Computed values

Within r2SCAN ΔSCF, a Ge-for-Zr substitution in monoclinic ZrO2 (charge 0, atom: Zr with 7 O at 2.04 to 2.29 Å, 3.8 Å from the defect) (remark: such values missed their lab check, which had only other elements) is found to have a Zr 3d core-level shift relative to the perfect crystal of 0.22 eV, a Zr 3d initial-state CLS vs. defect-free bulk of 0.25 eV and a screening contribution to the Zr 3d binding-energy shift with respect to the pristine crystal of -0.03 eV.

A S-for-O substitution in ordered Hf0.5Zr0.5O2 (Pc) (polar orthorhombic phase, Hf and Zr in alternate (001) planes, charge 0, on the O site with 2 Hf at 2.04 to 2.14 Å and 1 Zr at 2.17 Å, atom: Zr with 6 O at 2.03 to 2.34 Å and 1 S at 2.50 Å, 2.5 Å from the defect) was studied in r2SCAN ΔSCF (remark: such values missed their lab check, which had only other elements), where its Zr 3d core-level shift relative to the perfect crystal equals -0.38 eV, its Zr 3d initial-state CLS vs. defect-free bulk equals -0.23 eV and its screening contribution to the Zr 3d binding-energy shift with respect to the pristine crystal equals -0.15 eV.

A Zr atom (bonded to 6 O at 2.01 to 2.53 Å; 2.0 Å from the defect's centre; 3.7 Å into the orthorhombic Hf0.5Zr0.5O2 from the interface) at an O vacancy (charge 0; 3.0 Å into the orthorhombic Hf0.5Zr0.5O2 from the interface) in a stack of Hf0.5Zr0.5O2 (orthorhombic, (100) orientation) on SiO2 (amorphous) was studied in PBEsol ΔSCF on HSE06 geometries (remark: atoms' shifts narrowly missed their lab check; one small model of the interface; the alloy is an ordered stand-in), where its core-level Zr 3d binding-energy shift (relative to the mean line inside the orthorhombic Hf0.5Zr0.5O2 without the defect) equals -1.07 eV, its initial-state part of the Zr 3d shift (relative to the mean line inside the orthorhombic Hf0.5Zr0.5O2 without the defect) equals -0.47 eV and its final-state part of the Zr 3d CLS vs. the mean line in the interior of defect-free o-Hf0.5Zr0.5O2 equals -0.60 eV.

A Zr atom (bonded to 5 O at 1.97 to 2.29 Å; 2.1 Å from the defect's centre; 0.4 Å into the amorphous ZrO2 from the interface) at an O vacancy (charge 0; 0.3 Å into the amorphous Al2O3 from the interface) in a stack of a-ZrO2 on a-Al2O3 was studied in HSE06 ΔSCF (remark: atoms' shifts narrowly missed their lab check; one small model of the interface), where its Zr 3d core-level shift relative to the same atom in the defect-free structure equals -0.91 eV.

A Zr atom (bonded to 6 O at 1.99 to 2.43 Å and 1 Pt at 3.26 Å; 2.9 Å into the amorphous ZrO2 from the electrode's outer plane) in a stack of ZrO2 (amorphous) between the (111) faces of two platinum electrodes was studied in r2SCAN ΔSCF (remark: atoms' shifts narrowly missed their lab check; one small model of the interface; the shift's zero is unsure by a few tenths of an eV), where its zirconium 3d binding energy minus its average over the amorphous ZrO2 region 3 to 5.5 Å away from the metal equals -0.39 eV.

Within PBEsol ΔSCF on r2SCAN geometries, a F-for-O substitution in zircon-type ZrSiO4 (charge +1, atom: Zr with 7 O at 2.04 to 2.30 Å and 1 F at 2.31 Å, 2.3 Å from the defect) (remark: such values missed their lab check, which had only other elements) is found to have a Zr 3d core-level shift relative to the perfect crystal of 0.51 eV.

Within PBEsol ΔSCF on r2SCAN geometries, Zr on Si's site next to interstitial Li in alpha-quartz SiO2 (P3221) (charge +1, atom: Zr with 4 O at 1.91 to 1.99 Å, part of the defect) (remark: such values missed their lab check, which had only other elements) is found to have a ΔE_B(Zr 3d) relative to Zr_Si (q = 0) of 1.25 eV.

A Zr atom (bonded to 7 O at 2.06 to 2.34 Å and 1 N at 2.64 Å; 2.5 Å into the amorphous ZrO2 from the electrode's outer plane) in a stack of amorphous ZrO2 between TiN(001) electrodes with 5.2 more O per nm² was studied in PBEsol ΔSCF on r2SCAN geometries (remark: atoms' shifts narrowly missed their lab check; one small model of the interface; the shift's zero is unsure by a few tenths of an eV), where its zirconium 3d binding energy minus its average over the amorphous ZrO2 region 3 to 5.5 Å away from the metal equals -0.17 eV, its Zr 3d binding energy shift due to initial-state effects, relative to the mean over Zr atoms in the amorphous ZrO2 lying 3 to 5.5 Å from the metal equals -0.16 eV and its screening contribution to the Zr 3d binding energy shift relative to the average at 3–5.5 Å from the metal in amorphous ZrO2 equals -0.01 eV.

Within HSE06 ΔSCF, a Zr atom (bonded to 7 O at 2.03 to 2.36 Å; 3.0 Å into the amorphous Hf0.5Zr0.5O2 from the SiO2/Hf0.5Zr0.5O2 interface nearest the channel's lower face) in a stack of Hf0.5Zr0.5O2/SiO2 on a (001)-oriented silicon substrate (remark: atoms' shifts narrowly missed their lab check; one small model of the interface; a final state kept from drawing electrons into an empty level) is found to have a Zr 3d core-level shift with respect to the mean binding energy in the a-Hf0.5Zr0.5O2 interior of 0.28 eV.

Within PBEsol ΔSCF on r2SCAN geometries, the Zr-vacancy pair (Zr_Hf–V_O) in monoclinic HfO2 (charge +2, on the O site with 3 Hf at 2.04 to 2.14 Å, atom: Zr with 6 O at 2.03 to 2.21 Å, part of the defect) (remark: such values missed their lab check, which had only other elements) is found to have a ΔE_B(Zr 3d) relative to Zr_Hf (q = 0) of 0.58 eV.